Simulation summary

PBEsol run on Cu₄As₆N₁₂O [I4̄3m] finished: magnetic moment = 0.12 μB/atom
HSE06 run on SrTaNO2 [Pmc21], -1% uniaxial strain along [010] finished: cell volume per atom = 13.1 Å3/atom